Calculated properties

Calculations on F4K2O2Te in I4/m, tetragonal with DFT (r2SCAN) yield a distance to the next valence band of 0.00 eV.
With DFT (r2SCAN), we obtain for Cl3O10Se2Tb5 in C2/m, monoclinic a distance to the next valence band of 0.00 eV.